First-principles data

PET-MAD-S 1.6 (machine-learned potential) run on MgBe2H6 (space group C222) (remark: without LO-TO splitting) finished: highest-frequency Γ mode without LO–TO splitting = 2217 cm-1
GGA-PBEsol run on cubic calcium zirconium oxide (space group Pm-3m) (remark: doubtful) finished: direction-averaged hole mass mh (harmonic mean) = 1.275 m_e
GGA-PBE run on tetragonal In2CO (space group P4/mmm), +2% (001) biaxial strain finished: density of states within about 0.2 eV of the Fermi energy = 0.160 states/eV per atom, ⟨vF⟩ = 7.400 10⁵ m/s, total energy per atom referenced to zero strain = 6.693 meV per atom, direction-averaged in-plane stress σip (positive for tension) = 3.930 GPa
r²SCAN+rVV10 run on monoclinic ThTi2O6 (thorium titanate) (space group C2/c), -1% [010] uniaxial strain finished: theoretical energy band gap = 3.67 eV
PBE+D3(BJ) run on orthorhombic GaAl11 (space group Amm2), applied [010]–[001] shear of +2.25% finished: density of states within about 0.4 eV of the Fermi energy = 0.380 states/eV per atom
LDA run on trigonal Y3AlN4 (space group P3m1) (remark: doubtful) finished: direction-averaged hole mass mh (harmonic mean) = 1.911 m_e
GGA-PBEsol run on monoclinic ordered Cd0.6Hg0.2Zn0.2Se (space group Cm) finished: bulk modulus = 54 GPa
SevenNet-l3i5 (machine-learned potential) run on BaSrHf2O6 (space group Fm-3m) finished: lowest optical phonon frequency at Γ (imaginary shown as negative) = -107.8 cm-1